DFT results

Task: estimate the DFT (r2SCAN) result for BaO6Ru2 in P-31m, trigonal.
Answer: vibrational free energy F_vib at T = 50 K 65 meV/atom, vibrational free energy F_vib at T = 100 K 63 meV/atom, vibrational free energy F_vib at T = 200 K 52 meV/atom, vibrational free energy F_vib at T = 298 K 34 meV/atom, vibrational free energy F_vib at T = 600 K -57 meV/atom and vibrational free energy F_vib at T = 1000 K -233 meV/atom

Q: What does r²SCAN+U+rVV10 give for vanadium(III) bromide in P-1, triclinic (T = 300 K)?
A: The κ-weighted median phonon group velocity for transport along the most conductive direction is 1.5 km/s and the median heat-carrier lifetime in the most thermally conductive direction is 8.6 ps.

Task: estimate the DFT (r2SCAN) result for ordered Mg0.5Cd0.5GeP2 in I-4, tetragonal.
Answer: maximum polar-mode LO frequency ωLO 404 cm-1

Q: What does DFT (r2SCAN) give for weberite strontium pyroantimonate (T = 300 K)?
A: The grain-interior phonon thermal conductivity parallel to a at 100 nm grain size is 2.9 W/mK, the κL ∥ b (within one 100 nm grain) is 3.2 W/mK and the single-grain lattice thermal conductivity κl (c axis, 100 nm grain) is 2.5 W/mK.